YCoC2 (Amm2) by r2SCAN meta-GGA => density of electronic states at ε_F 0.35 per eV per atom
Mg3InGa4 (Pmma) by r2SCAN meta-GGA => density of electronic states at ε_F 0.38 per eV per atom
iron distannide (#70) by r2SCAN meta-GGA => density of electronic states at ε_F 0.40 per eV per atom
Cs3Pu3SbS8 (#166) by r2SCAN+rVV10 => density of electronic states at ε_F 0.62 per eV per atom
SrZn2Sb2 (#164) by r2SCAN+rVV10 => density of electronic states at ε_F 0.010 per eV per atom
PdPt6Sb2 (#71) by r2SCAN meta-GGA => density of electronic states at ε_F 0.56 per eV per atom
Nb4ZnGeC2 (#187) by r2SCAN meta-GGA => density of electronic states at ε_F 0.44 per eV per atom
Ag6Au5Bi (#65) by r2SCAN meta-GGA => density of electronic states at ε_F 0.28 per eV per atom
Y4Ta2Ga3C3 (#15) by r2SCAN meta-GGA => density of electronic states at ε_F 0.28 per eV per atom
Fe2Co5AlB2 (#127) by r2SCAN meta-GGA => density of electronic states at ε_F 0.29 per eV per atom
Sc2MgRh4In (#123) by r2SCAN meta-GGA => density of electronic states at ε_F 0.30 per eV per atom
Y3Ag2Zn9 (#71) by r2SCAN meta-GGA => density of electronic states at ε_F 0.43 per eV per atom
Ca8IrPd2 (Cm) by r2SCAN meta-GGA => density of electronic states at ε_F 0.53 per eV per atom
Mg2FeRuGe2 (#72) by r2SCAN meta-GGA => density of electronic states at ε_F 0.23 per eV per atom
MoFe4Ni (#216) by r2SCAN meta-GGA => density of electronic states at ε_F 0.79 per eV per atom
Y2NbPt9 (P4/mmm) by r2SCAN meta-GGA => density of electronic states at ε_F 0.31 per eV per atom